Simulation summary

When substitutional S on the N site in 2H-aluminum nitride (charge 0, spin 1/2, about Cs symmetry, nucleus: Al with 4 N at 1.90 to 1.93 Å, 2.66 Å from the atom with the most spin, mean of 2 alike) is calculated with HSE06 (remark: the isotropic part lacks core polarization), the isotropic ²⁷Al hyperfine coupling a is 12.5 MHz and the axial ²⁷Al hyperfine coupling b (A∥ = a + 2b) is 9.46 MHz.